Simulation summary

| compound | space group | case | method | remark | surface energy σ [J m-2] |
|---|---|---|---|---|---|
| Sc<sub>5</sub>Pd<sub>4</sub>Zn | P4/mmm | (110) slab, t<sub>film</sub> = 9.2 Å | DFT (r2SCAN) | - | 1.31 |
| CoPt<sub>5</sub> | P4/mmm | (101) slab, t<sub>film</sub> = 10.6 Å | SOGGA | doubtful: it includes the strain energy of another functional's geometry | 2.36 |
| Mg<sub>2</sub>Au<sub>3</sub>Ag<sub>3</sub> | Immm | (010) slab, t<sub>film</sub> = 9.6 Å | DFT (r2SCAN) | - | 0.82 |
| V<sub>3</sub>W<sub>3</sub>Ge<sub>2</sub> | R32 | (10-10) slab, t<sub>film</sub> = 5.9 Å | PET-OMat-S (machine-learned potential) | - | 2.44 |
| Ta<sub>2</sub>NbIn<sub>2</sub>Se<sub>6</sub> | R32 | (10-11) slab, t<sub>film</sub> = 5.1 Å | DFT (r2SCAN) | - | 0.73 |
| Zr2Ti3Si4 | P21/c | (010) surface, 6.8 Å film | DFT (PBEsol) | - | 2.61 |
| Sr<sub>2</sub>MgBi<sub>2</sub> | Cmc2<sub>1</sub> | (110) slab, t<sub>film</sub> = 14.1 Å | r2SCAN+D3(BJ)-ATM | - | 0.87 |
| MgSc2Co | P4/mmm | (110) surface, 8.8 Å film | PET-OMat-S (machine-learned potential) | - | 1.06 |
| ordered GaP<sub>0.2</sub>Sb<sub>0.8</sub> | Imm2 | (100) slab, t<sub>film</sub> = 8.5 Å | DFT (LDA) | doubtful: it includes the strain energy of another functional's geometry | 0.67 |
| Na<sub>3</sub>NbSe<sub>4</sub> | I-43m | (001) slab, t<sub>film</sub> = 14.7 Å | DFT (r2SCAN) | - | 0.22 |
| K2PbSSe | P21/m | (010) surface, 8.6 Å film | optB88-vdW | doubtful: it includes the strain energy of another functional's geometry | 0.28 |
| rock-salt gallium telluride | Fm-3m | (001) slab, t<sub>film</sub> = 8.7 Å | PET-MAD-S 1.6 (machine-learned potential) | - | 0.32 |
| TiCu<sub>2</sub> | P6<sub>3</sub>/mmc | (10-10) slab, t<sub>film</sub> = 4.2 Å | DFT (PBEsol) | - | 1.88 |
| Pb<sub>3</sub>SnSSe<sub>3</sub> | Cm | (010) slab, t<sub>film</sub> = 8.5 Å | DFT (r2SCAN) | - | 0.24 |
| LaSnSe | P4/nmm | (100) slab, t<sub>film</sub> = 8.4 Å | BEEF-vdW | doubtful: it includes the strain energy of another functional's geometry | 0.82 |
| magnesium tin nitride (MgSnN<sub>2</sub>) | I-42d | (110) slab, t<sub>film</sub> = 8.5 Å | MACE-MPA-0+D3(BJ) (machine-learned potential) | - | 2.02 |
| Al<sub>2</sub>Si<sub>2</sub>O<sub>7</sub> | P2<sub>1</sub>/c | (010) slab, t<sub>film</sub> = 9.3 Å | DFT (PBEsol) | - | 1.11 |
| Cs2UI6 | P-3m1, trigonal | (10-10) surface plane, 14.3 Å thick layer | DFT (PBEsol) | doubtful: the cells may be in different spin or electronic states, so their differences needn't come from the stated change | 0.09 |
| Sc4NiCu2Ga | R-3m | (11-20) surface, 6.8 Å film | PET-OMat-S (machine-learned potential) | - | 1.21 |
| V2AlN | P63/mmc | (11-20) surface, 4.3 Å film | PET-OMat-S (machine-learned potential) | - | 2.22 |
| PtSi2 | Pnnm | (001) surface, 12.5 Å film | DFT (r2SCAN) | - | 1.40 |
| Pt8Sn | I4/mmm | (001) surface, 7.9 Å film | PET-MAD-S 1.6 (machine-learned potential) | - | 1.84 |
| Ga2AlNP2 | I-4m2 | (100) surface, 3.6 Å film | r2SCAN+D3(BJ) | - | 0.84 |
| RhSn<sub>4</sub> | I4<sub>1</sub>/acd | (001) slab, t<sub>film</sub> = 17.4 Å | HISS | doubtful: it includes the strain energy of another functional's geometry | 0.59 |
| CuPtSb | Cmce | (001) surface, 9.7 Å film | DFT (LDA) | doubtful: it includes the strain energy of another functional's geometry | 1.79 |
| Pd5Zn2Si | Pbam | (100) surface, 10.7 Å film | hybrid DFT (HSE06) | doubtful: it includes the strain energy of another functional's geometry | 1.34 |
| Cs<sub>2</sub>NbSeCl<sub>5</sub> | I4mm | (100) slab, t<sub>film</sub> = 14.6 Å | DFT (r2SCAN) | - | 0.11 |
| TiTaMoAl | P4mm | (110) slab, t<sub>film</sub> = 6.9 Å | hybrid DFT (HSE06) | doubtful: it includes the strain energy of another functional's geometry | 2.51 |
| La<sub>5</sub>IrGa<sub>2</sub> | Pbam | (010) slab, t<sub>film</sub> = 18.1 Å | SOGGA | doubtful: it includes the strain energy of another functional's geometry | 0.91 |
| V<sub>2</sub>Fe | P-3m1 | (11-20) slab, t<sub>film</sub> = 8.1 Å | hybrid DFT (HSE06) | doubtful: it includes the strain energy of another functional's geometry | 3.32 |
| Pd<sub>3</sub>Cu<sub>2</sub>In | Cmmm | (010) slab, t<sub>film</sub> = 6.2 Å | DFT (PBEsol) | - | 1.39 |
| ScSeS | P2<sub>1</sub> | (100) slab, t<sub>film</sub> = 11.0 Å | MACE-MPA-0 (machine-learned potential) | doubtful: the cells may differ in a second way, such as a distortion that only some of them made, so their differences needn't come from the stated change | 0.52 |